Task: estimate the RPBE result for hexagonal LaNi₂Zn₃ (space group P6/mmm) (remark: −0.16 eV and −0.70 eV on other faces).
Answer: adsorption energy of atomic nitrogen at the GGA-RPBE level -0.64 eV

Q: What does RPBE give for the (120) facet of orthorhombic Al₂BiSb (space group Pmc2₁)?
A: The adsorption energy of atomic nitrogen at the GGA-RPBE level is 0.75 eV.

Task: estimate the RPBE result for the (111) facet of cubic Pa₄Tc₇Ge₆ (space group Im3̄m).
Answer: adsorption energy of atomic nitrogen at the GGA-RPBE level -0.73 eV

Task: estimate the RPBE result for the (001) facet of tetragonal La₄Zn₂O (space group I4/mmm).
Answer: adsorption energy of atomic nitrogen at the GGA-RPBE level -0.80 eV

Task: estimate the RPBE result for the (110) surface of ThMo4Ge2 (space group Pnnm).
Answer: adsorption energy of atomic nitrogen at the GGA-RPBE level -1.52 eV

Q: What does RPBE give for the (101̄0) facet of hexagonal HfCo₃B₂ (space group P6/mmm)?
A: The adsorption energy of atomic nitrogen at the GGA-RPBE level is -1.46 eV.

Task: estimate the RPBE result for the (112) facet of orthorhombic GdCo₂AsN (space group Cmcm).
Answer: adsorption energy of atomic nitrogen at the GGA-RPBE level -0.13 eV

Task: estimate the RPBE result for the (021) surface of UHf3C4 (space group Cmmm).
Answer: adsorption energy of atomic nitrogen at the GGA-RPBE level -0.71 eV